DFT results

Ba4CrCuF12 [C2/m, #12] by PBEsol+DMFT => largest lasting moment of a d shell in the paramagnet 2.928 μB, largest instantaneous moment of a d shell 3.004 μB
GeRu [P6/mmm, #191] by PBEsol+DMFT => largest lasting moment of a d shell in the paramagnet 0.291 μB, largest instantaneous moment of a d shell 1.498 μB, mass enhancement of the quasiparticles 1.367
Fe15Pt [Pm-3m, #221], -0.5% uniaxial strain along [001] by PBEsol+DMFT => largest lasting moment of a d shell in the paramagnet 1.859 μB, largest instantaneous moment of a d shell 2.393 μB
C2Cr3N3Ta2 [P3m1, #156], on the lattice of Ta2Mo3C2N3 by PBEsol+DMFT => largest lasting moment of a d shell in the paramagnet 0.801 μB, largest instantaneous moment of a d shell 2.145 μB, mass enhancement of the quasiparticles 1.539
IrMnMoTa [P4/nmm, #129] by PBEsol+DMFT => largest lasting moment of a d shell in the paramagnet 2.856 μB, largest instantaneous moment of a d shell 3.204 μB
InMgNiPt [F-43m, #216], at 8 GPa by PBEsol+DMFT => largest lasting moment of a d shell in the paramagnet 0.108 μB, largest instantaneous moment of a d shell 0.911 μB, mass enhancement of the quasiparticles 1.243
Mo3Se2S2 [C2/m] by PBEsol+DMFT => largest lasting moment of a d shell in the paramagnet 0.472 μB, largest instantaneous moment of a d shell 1.783 μB, mass enhancement of the quasiparticles 1.284
B3Cr2 [Cmcm, #63] by PBEsol+DMFT => largest lasting moment of a d shell in the paramagnet 0.381 μB, largest instantaneous moment of a d shell 1.923 μB, mass enhancement of the quasiparticles 1.331
ferroelectric lithium niobate [R3c, #161], +6.75% shear strain between [0001] and [11-20] by PBEsol+DMFT => largest lasting moment of a d shell in the paramagnet 0.017 μB, largest instantaneous moment of a d shell 1.363 μB
BaPdO3 [P63/mmc] by PBEsol+DMFT => largest lasting moment of a d shell in the paramagnet 0.000 μB, largest instantaneous moment of a d shell 1.109 μB
Pd3Te2 [Cmcm, #63] by PBEsol+DMFT => largest lasting moment of a d shell in the paramagnet 0.032 μB, largest instantaneous moment of a d shell 0.735 μB, mass enhancement of the quasiparticles 1.040
Al5AuMoW [Pmm2, #25] by PBEsol+DMFT => largest lasting moment of a d shell in the paramagnet 0.093 μB, largest instantaneous moment of a d shell 1.674 μB, mass enhancement of the quasiparticles 1.052
CrF6Ga [P-3, #147] by PBEsol+DMFT => largest lasting moment of a d shell in the paramagnet 2.944 μB, largest instantaneous moment of a d shell 3.024 μB
CrIr3La2P4 [P-4m2, #115] by PBEsol+DMFT => largest lasting moment of a d shell in the paramagnet 2.724 μB, largest instantaneous moment of a d shell 3.170 μB
CoMn3 [P-4m2, #115] by PBEsol+DMFT => largest lasting moment of a d shell in the paramagnet 0.672 μB, largest instantaneous moment of a d shell 2.137 μB, mass enhancement of the quasiparticles 1.811
NiPt3Te4 [Fmmm, #69] by PBEsol+DMFT => largest lasting moment of a d shell in the paramagnet 0.229 μB, largest instantaneous moment of a d shell 0.939 μB, mass enhancement of the quasiparticles 1.274
CoFeNi5 [R3m, #160] by PBEsol+DMFT => largest lasting moment of a d shell in the paramagnet 1.983 μB, largest instantaneous moment of a d shell 2.470 μB
Al2Co2Si [P-3m1, #164] by PBEsol+DMFT => largest lasting moment of a d shell in the paramagnet 0.119 μB, largest instantaneous moment of a d shell 1.313 μB, mass enhancement of the quasiparticles 1.266
MnPt6In [P4/mmm], +1.8% shear strain between [110] and [001] by PBEsol+DMFT => largest lasting moment of a d shell in the paramagnet 3.941 μB, largest instantaneous moment of a d shell 4.047 μB
Mn2FeGe3 [Cmmm] by PBEsol+DMFT => largest lasting moment of a d shell in the paramagnet 1.734 μB, largest instantaneous moment of a d shell 2.466 μB
MgMn2O3 [C2/m, #12] by PBEsol+DMFT => largest lasting moment of a d shell in the paramagnet 4.848 μB, largest instantaneous moment of a d shell 4.863 μB
BiTi [P213, #198], on the lattice of ZrBi by PBEsol+DMFT => largest lasting moment of a d shell in the paramagnet 0.269 μB, largest instantaneous moment of a d shell 1.736 μB, mass enhancement of the quasiparticles 1.318
F6MgMnRb2 [P4/mmm, #123] by PBEsol+DMFT (remark: not the ground state) => largest lasting moment of a d shell in the paramagnet 4.918 μB, largest instantaneous moment of a d shell 4.926 μB
NbPtSSe3 [P3m1, #156] by PBEsol+DMFT => largest lasting moment of a d shell in the paramagnet 0.249 μB, largest instantaneous moment of a d shell 1.703 μB, mass enhancement of the quasiparticles 1.170
Al5MnOs6 [Cmmm, #65], on the lattice of MnFe6Al5 by PBEsol+DMFT => largest lasting moment of a d shell in the paramagnet 2.179 μB, largest instantaneous moment of a d shell 2.614 μB
GaMn3 [Fm-3m, #225] by PBEsol+DMFT (remark: not the ground state) => largest lasting moment of a d shell in the paramagnet 3.527 μB, largest instantaneous moment of a d shell 3.696 μB
Mg2MoO4 [C2/c, #15] by PBEsol+DMFT => largest lasting moment of a d shell in the paramagnet 1.775 μB, largest instantaneous moment of a d shell 2.122 μB
CrPt3 [P63/mmc, #194] by PBEsol+DMFT => largest lasting moment of a d shell in the paramagnet 3.187 μB, largest instantaneous moment of a d shell 3.526 μB
Co3MoW2 [Pmm2, #25], at 1.5 GPa by PBEsol+DMFT => largest lasting moment of a d shell in the paramagnet 0.351 μB, largest instantaneous moment of a d shell 1.749 μB, mass enhancement of the quasiparticles 1.429
isoferroplatinum (FePt3), -0.8% uniaxial strain along [111] by PBEsol+DMFT (remark: not the ground state) => largest lasting moment of a d shell in the paramagnet 2.918 μB, largest instantaneous moment of a d shell 3.056 μB
La2Mn2O5 [Pbam], +1.5% shear strain between [001] and [010] by PBEsol+DMFT => largest lasting moment of a d shell in the paramagnet 4.611 μB, largest instantaneous moment of a d shell 4.655 μB
GdMn2Si2 [I4/mmm], +1.6% biaxial strain in the (001) plane by PBEsol+DMFT => largest lasting moment of a d shell in the paramagnet 1.876 μB, largest instantaneous moment of a d shell 2.580 μB